First-principles data

DFT (r2SCAN) predicts that a v_{Pt}× center in L12 FePt₃ has a change of the net moment by a vacancy of 0.21 μB. DFT (PBEsol) predicts that a v_{O}× center in Ba₇Nb₄O₂₄RbSc₄ (P4̄3m, #215) has a change of the net moment by a vacancy of 0.00 μB. DFT (r2SCAN) predicts that a v_{Cu}× center in AlCuP₄Sn₂ (I4̄, #82) has a change of the net moment by a vacancy of 0.00 μB.